Relaxed structures from a DFT study of Si on Ge's site next to Si on Ge's site in GeO2 (P3121)

They can include metastable forms, forms that only their symmetry keeps from distorting, and reference structures, such as a clean host or a free molecule. Many lattices were held, and may come from another functional. Learned potentials proposed many of the starting structures, and made any amorphous part.

A supercell with the defect (22 Ge, 48 O and 2 Si atoms), relaxed in r2SCAN:
72
Lattice="0 -8.6383 -5.6746 0 8.6383 -5.6746 9.9746 0 5.6746" pbc="T T T"
Ge 2.243 0.029 -9.448
O 1.204 -1.282 -8.957
O 0.671 -3.877 -8.109
O 3.26 0.4 -8.069
Ge 1.33 -2.354 -7.578
Ge 3.887 1.95 -7.56
O 2.969 -2.645 -7.062
O 0.554 1.706 -7.076
O 5.468 -1.753 -6.289
O 0.5 -1.69 -6.185
O 3.048 2.604 -6.169
O 0.322 6.882 -6.235
Ge 1.392 -6.244 -5.685
Ge 3.845 -1.968 -5.706
Ge 1.387 2.37 -5.683
Ge 6.395 2.391 -5.663
O 0.757 -4.698 -5.179
O 8.241 -0.525 -5.162
O 3.238 -0.42 -5.174
O 0.774 3.924 -5.185
O 5.807 3.943 -5.116
O 1.212 -7.3 -4.297
O 3.727 -3.019 -4.31
O 1.229 1.312 -4.296
O 6.25 1.289 -4.309
O 3.746 5.651 -4.259
Ge 4.749 -4.335 -3.794
Ge 2.255 -0.005 -3.782
Ge 7.264 -0.036 -3.801
Ge 4.818 4.375 -3.734
O 3.711 -5.642 -3.28
O 1.206 -1.297 -3.254
O 6.193 -1.317 -3.283
O 8.69 2.991 -3.282
O 3.792 3.056 -3.234
O 0.723 -3.929 -2.404
O 5.705 -3.923 -2.383
O 3.268 0.413 -2.415
O 8.268 0.367 -2.422
O 5.811 4.866 -2.379
Ge 8.881 -6.642 -1.916
Ge 1.297 -2.369 -1.872
Ge 6.33 -2.37 -1.89
Ge 8.868 1.923 -1.902
Ge 3.9 1.951 -1.883
Si 6.354 6.305 -1.849
O 5.545 -6.897 -1.379
O 7.987 -2.608 -1.393
O 5.549 1.691 -1.371
O 0.565 1.765 -1.42
O 2.936 -2.61 -1.326
O 7.86 6.147 -1.27
O 8.046 -6.01 -0.509
O 5.483 -1.702 -0.51
O 3.055 2.61 -0.494
O 8.038 2.563 -0.495
Ge 8.826 -1.954 0.001
Ge 3.836 -1.942 0.017
Ge 6.386 2.335 0.028
Si 8.774 6.68 -0.035
O 3.214 -0.385 0.502
O 8.184 -0.418 0.521
O 5.771 3.894 0.52
O 8.699 5.637 1.216
O 8.685 -3.016 1.387
O 6.195 1.28 1.415
Ge 9.7 4.351 1.824
Ge 9.719 -4.332 1.878
Ge 7.248 -0.012 1.944
O 8.671 3.046 2.368
O 6.281 -1.324 2.549
O 8.288 0.431 3.276

A supercell with the defect (22 Ge, 48 O and 2 Si atoms), relaxed in HSE06:
72
Lattice="0 -8.6383 -5.6746 0 8.6383 -5.6746 9.9746 0 5.6746" pbc="T T T"
Ge 2.249 0.024 -9.448
O 1.221 -1.273 -8.938
O 0.676 -3.86 -8.129
O 3.257 0.423 -8.085
Ge 1.325 -2.352 -7.579
Ge 3.877 1.958 -7.56
O 0.528 1.706 -7.059
O 2.949 -2.635 -7.048
O 5.518 1.754 -7.039
O 5.449 -1.761 -6.303
O 0.306 6.87 -6.253
O 0.477 -1.711 -6.201
O 3.02 2.591 -6.186
Ge 1.382 -6.258 -5.686
Ge 3.842 -1.979 -5.708
Ge 1.377 2.354 -5.682
Ge 6.386 2.383 -5.665
O 0.756 -4.727 -5.163
O 3.241 -0.446 -5.159
O 0.769 3.893 -5.171
O 8.244 -0.548 -5.149
O 5.804 3.916 -5.098
O 1.229 -7.319 -4.314
O 3.746 -3.036 -4.33
O 1.245 1.29 -4.312
O 6.269 1.272 -4.332
O 3.763 5.633 -4.277
Ge 4.756 -4.337 -3.793
Ge 2.264 -0.011 -3.784
Ge 7.271 -0.04 -3.806
Ge 4.821 4.369 -3.734
O 3.726 -5.627 -3.263
O 6.211 -1.306 -3.27
O 8.711 2.997 -3.264
O 1.228 -1.29 -3.239
O 3.805 3.064 -3.217
O 0.727 -3.91 -2.422
O 5.708 -3.901 -2.402
O 3.267 0.432 -2.432
O 8.265 0.384 -2.44
O 5.807 4.876 -2.393
Ge 8.87 -6.64 -1.917
Ge 1.293 -2.366 -1.873
Ge 6.325 -2.362 -1.893
Ge 8.86 1.922 -1.901
Ge 3.89 1.954 -1.883
Si 6.348 6.306 -1.852
O 7.964 -2.602 -1.377
O 5.522 1.697 -1.356
O 0.537 1.768 -1.403
O 2.913 -2.603 -1.307
O 7.844 6.139 -1.258
O 8.019 -6.019 -0.529
O 5.459 -1.713 -0.531
O 8.013 2.544 -0.512
O 3.029 2.594 -0.512
Ge 3.831 -1.953 0.017
Ge 8.82 -1.97 0.001
Ge 6.377 2.323 0.025
Si 8.77 6.665 -0.035
O 3.218 -0.412 0.523
O 8.19 -0.448 0.539
O 5.77 3.865 0.539
O 8.715 5.618 1.206
O 8.701 -3.039 1.369
O 6.212 1.258 1.395
Ge 9.709 4.345 1.825
Ge 9.727 -4.339 1.879
Ge 7.255 -0.019 1.94
O 8.691 3.052 2.382
O 6.296 -1.319 2.556
O 8.281 0.449 3.259

A supercell with the defect (22 Ge, 48 O and 2 Si atoms), relaxed in PBEsol:
72
Lattice="0 -8.6383 -5.6746 0 8.6383 -5.6746 9.9746 0 5.6746" pbc="T T T"
Ge 2.245 0.031 -9.448
O 1.197 -1.285 -8.965
O 0.677 -3.887 -8.098
O 3.265 0.393 -8.062
Ge 1.332 -2.352 -7.577
Ge 3.887 1.954 -7.559
O 2.978 -2.65 -7.069
O 0.561 1.697 -7.083
O 5.475 -1.743 -6.279
O 0.51 -1.684 -6.174
O 3.055 2.606 -6.157
O 0.338 6.895 -6.229
Ge 1.391 -6.244 -5.684
Ge 3.845 -1.967 -5.704
Ge 1.387 2.366 -5.68
Ge 6.394 2.395 -5.663
O 0.76 -4.686 -5.188
O 8.248 -0.508 -5.166
O 3.241 -0.406 -5.185
O 0.78 3.932 -5.194
O 5.804 3.956 -5.127
O 1.205 -7.294 -4.285
O 3.719 -3.01 -4.297
O 1.219 1.314 -4.282
O 6.241 1.298 -4.3
O 3.733 5.656 -4.252
Ge 4.751 -4.329 -3.789
Ge 2.259 -0.005 -3.782
Ge 7.265 -0.03 -3.8
Ge 4.812 4.374 -3.736
O 3.702 -5.639 -3.285
O 1.201 -1.302 -3.267
O 6.186 -1.316 -3.293
O 8.685 2.987 -3.29
O 3.774 3.052 -3.246
O 0.726 -3.937 -2.393
O 5.709 -3.926 -2.371
O 3.272 0.403 -2.404
O 8.267 0.36 -2.409
O 5.807 4.854 -2.374
Ge 8.879 -6.638 -1.915
Ge 1.302 -2.367 -1.874
Ge 6.333 -2.362 -1.889
Ge 8.868 1.925 -1.899
Ge 3.897 1.954 -1.883
Si 6.353 6.306 -1.853
O 5.554 -6.897 -1.389
O 7.997 -2.609 -1.401
O 5.556 1.695 -1.384
O 0.571 1.76 -1.427
O 2.95 -2.616 -1.34
O 7.869 6.141 -1.277
O 8.053 -5.998 -0.499
O 5.493 -1.69 -0.499
O 3.063 2.616 -0.484
O 8.046 2.574 -0.485
Ge 8.829 -1.953 0.003
Ge 3.837 -1.94 0.015
Ge 6.384 2.341 0.026
Si 8.78 6.683 -0.033
O 3.213 -0.374 0.491
O 8.192 -0.406 0.512
O 5.772 3.909 0.514
O 8.698 5.642 1.229
O 8.678 -3.011 1.398
O 6.187 1.286 1.42
Ge 9.707 4.351 1.826
Ge 9.723 -4.332 1.879
Ge 7.251 -0.008 1.941
O 8.666 3.043 2.359
O 6.274 -1.325 2.533
O 8.286 0.425 3.287

A supercell with the defect (22 Ge, 48 O and 2 Si atoms), relaxed in RPBE:
72
Lattice="0 -8.6383 -5.6746 0 8.6383 -5.6746 9.9746 0 5.6746" pbc="T T T"
Ge 2.23 0.032 -9.451
O 1.174 -1.298 -8.98
O 0.687 -3.914 -8.081
O 3.273 0.366 -8.057
Ge 1.346 -2.36 -7.574
Ge 3.893 1.944 -7.559
O 3.007 -2.669 -7.076
O 0.583 1.685 -7.091
O 5.508 -1.725 -6.265
O 0.537 -1.656 -6.163
O 0.359 6.918 -6.21
O 3.08 2.628 -6.143
Ge 1.398 -6.228 -5.683
Ge 3.86 -1.951 -5.702
Ge 1.396 2.384 -5.678
Ge 6.398 2.41 -5.661
O 0.771 -4.652 -5.193
O 8.251 -0.479 -5.188
O 3.254 -0.371 -5.198
O 0.793 3.969 -5.198
O 5.814 3.989 -5.131
O 8.678 -2.972 -4.435
O 1.172 -7.285 -4.277
O 3.694 -2.99 -4.278
O 1.194 1.328 -4.271
O 6.206 1.304 -4.291
O 3.712 5.678 -4.236
Ge 4.737 -4.323 -3.783
Ge 2.25 -0.001 -3.783
Ge 7.253 -0.029 -3.805
Ge 4.803 4.385 -3.728
O 3.669 -5.64 -3.291
O 1.177 -1.307 -3.276
O 6.164 -1.328 -3.307
O 8.653 2.988 -3.297
O 3.744 3.056 -3.256
O 0.73 -3.96 -2.375
O 5.713 -3.951 -2.35
O 8.275 0.337 -2.404
O 3.285 0.379 -2.395
O 5.817 4.836 -2.35
Ge 8.886 -6.643 -1.915
Ge 1.311 -2.373 -1.869
Ge 6.344 -2.37 -1.886
Ge 8.874 1.92 -1.898
Ge 3.905 1.95 -1.885
Si 6.367 6.3 -1.849
O 5.576 -6.913 -1.402
O 2.976 -2.633 -1.35
O 8.025 -2.627 -1.413
O 0.594 1.746 -1.438
O 5.582 1.692 -1.401
O 7.898 6.136 -1.293
O 8.075 -5.98 -0.484
O 5.522 -1.662 -0.486
O 3.086 2.639 -0.471
O 8.068 2.601 -0.472
Ge 3.849 -1.922 0.014
Ge 8.841 -1.935 0.002
Ge 6.391 2.359 0.027
Si 8.789 6.701 -0.035
O 8.199 -0.37 0.497
O 3.215 -0.341 0.473
O 5.78 3.943 0.511
O 8.656 -2.991 1.413
O 6.152 1.29 1.423
Ge 9.697 4.361 1.829
Ge 9.71 -4.325 1.882
Ge 7.237 -0.006 1.939
O 8.635 3.048 2.353
O 6.254 -1.34 2.524
O 8.294 0.404 3.293
